DFT results

| formula | symmetry | theory | result |
|---|---|---|---|
| tetragonal VAu4 | I4/m, no. 87 | DFT (r2SCAN) | shortest Au–Au distance 2.83 Å; nearest-neighbour V–Au distance 2.85 Å |
| C14H12Br2O2 | C2/c | r2SCAN+rVV10 | nearest-neighbour C–H distance 1.08 Å; nearest-neighbour C–O distance 1.36 Å; shortest C–C distance 1.38 Å; nearest-neighbour C–Br distance 1.90 Å |
| triclinic C15H12N4O2 | P-1, no. 2 | r2SCAN+rVV10 | nearest-neighbour C–H distance 1.08 Å; nearest-neighbour O–N distance 1.24 Å; nearest-neighbour C–N distance 1.33 Å; shortest C–C distance 1.38 Å |
| monoclinic La8Cu2Zn | C2/m, no. 12 | DFT (r2SCAN) | nearest-neighbour La–Cu distance 2.84 Å; nearest-neighbour La–Zn distance 3.19 Å |
| tetragonal Sc2Pt9Zn | P4/mmm, no. 123 | DFT (r2SCAN) | shortest Pt–Pt distance 2.75 Å; nearest-neighbour Pt–Zn distance 2.75 Å; nearest-neighbour Sc–Pt distance 2.80 Å |
| rhombohedral Li7Ba2 | R-3m, no. 166 | DFT (r2SCAN) | shortest Li–Li distance 3.06 Å; nearest-neighbour Li–Ba distance 3.81 Å |
| monoclinic Pd8Pt2Ge | C2/m, no. 12 | DFT (r2SCAN) | nearest-neighbour Pd–Ge distance 2.67 Å; shortest Pd–Pd distance 2.69 Å; nearest-neighbour Pd–Pt distance 2.75 Å |
| rhombohedral Tl4Bi3SbSe8 | R-3m, no. 166 | r2SCAN+rVV10 | nearest-neighbour Sb–Se distance 2.91 Å; nearest-neighbour Bi–Se distance 2.95 Å; nearest-neighbour Tl–Se distance 3.23 Å |
| triclinic TaMo4S10 | P1, no. 1 | r2SCAN+rVV10 | nearest-neighbour Mo–S distance 2.40 Å; nearest-neighbour Ta–S distance 2.43 Å |
| triclinic WSe4At | P-1, no. 2 | r2SCAN+rVV10 | shortest Se–Se distance 2.36 Å; nearest-neighbour W–Se distance 2.54 Å; nearest-neighbour Se–At distance 2.95 Å |
| monoclinic Mg2Pd4Al3 | C2/m, no. 12 | DFT (r2SCAN) | nearest-neighbour Pd–Al distance 2.51 Å; nearest-neighbour Mg–Pd distance 2.68 Å |
| trigonal Mg6Ir2Au | P-3m1, no. 164 | DFT (r2SCAN) | nearest-neighbour Mg–Au distance 2.60 Å; nearest-neighbour Mg–Ir distance 2.68 Å |
| orthorhombic La2PuN4 | Pbam, no. 55 | DFT (r2SCAN) | nearest-neighbour Pu–N distance 1.97 Å; nearest-neighbour La–N distance 2.46 Å |
| triclinic C15H17ClN2O | P-1, no. 2 | r2SCAN+rVV10 | nearest-neighbour H–O distance 0.98 Å; nearest-neighbour H–N distance 1.02 Å; nearest-neighbour C–H distance 1.08 Å; nearest-neighbour C–N distance 1.33 Å; shortest C–C distance 1.37 Å; nearest-neighbour H–Cl distance 2.16 Å |
| DyAl3Cl12 | P3112 | r2SCAN+rVV10 | nearest-neighbour Al–Cl distance 2.09 Å; nearest-neighbour Dy–Cl distance 2.72 Å |
| monoclinic CuTi2O2(PO4)2 | P21/c, no. 14 | r2SCAN+U | nearest-neighbour P–O distance 1.53 Å; nearest-neighbour Ti–O distance 1.76 Å; nearest-neighbour Cu–O distance 1.96 Å |
| CsCo2P6O18 | C2/m | r2SCAN+U | nearest-neighbour P–O distance 1.49 Å; nearest-neighbour Co–O distance 2.00 Å; nearest-neighbour Cs–O distance 3.29 Å |
| Ag7Au3Al | P3m1 | DFT (r2SCAN) | nearest-neighbour Au–Al distance 2.69 Å; nearest-neighbour Ag–Au distance 2.83 Å; shortest Ag–Ag distance 2.84 Å |
| monoclinic CsRb2BAs2 | C2/c, no. 15 | r2SCAN+rVV10 | nearest-neighbour B–As distance 1.87 Å; nearest-neighbour Rb–B distance 3.25 Å; nearest-neighbour Cs–B distance 3.53 Å |
| cubic NaUF6 | Fm-3m, no. 225 | r2SCAN+U | nearest-neighbour U–F distance 2.08 Å; nearest-neighbour Na–F distance 2.28 Å |
| FrHCl2 | Immm | r2SCAN+rVV10 | nearest-neighbour H–Cl distance 1.55 Å; nearest-neighbour Fr–Cl distance 3.57 Å |
| rhombohedral Na3Cr3GeO8 | R-3m, no. 166 | r2SCAN+U | nearest-neighbour Ge–O distance 1.91 Å; nearest-neighbour Cr–O distance 2.00 Å; nearest-neighbour Na–O distance 2.36 Å |
| monoclinic Ag5Au4In | C2/m, no. 12 | DFT (r2SCAN) | nearest-neighbour Ag–Au distance 2.87 Å; shortest Ag–Ag distance 2.89 Å; nearest-neighbour Au–In distance 2.89 Å |
| tetragonal TbPd2Si2 | I4/mmm, no. 139 | DFT (r2SCAN) | shortest Si–Si distance 2.32 Å; nearest-neighbour Pd–Si distance 2.45 Å; nearest-neighbour Tb–Si distance 3.15 Å |